First-principles data

crystal & space group & case & theory & result \\
\hline
Cu4 Ni1 & No. 12 & on the lattice of Cu4Al & rev-vdW-DF2 & average DOS within approximately ±0.2 eV of the Fermi level 0.448 states/eV per atom \\
As3 Cd3 Ga3 S2 Se1 & No. 8 & - & r2SCAN & calculated energy band gap 0.88 eV \\
Cu2 Ge1 O3 & No. 9 & - & r2SCAN & hole conductivity effective mass (directional harmonic mean) 3.554 mₑ \\
Al2 Mg1 O6 Ti1 & No. 146 & -2.4% uniaxial strain along [0001] & evGW0@PBEsol & calculated min. direct gap 6.545 eV \\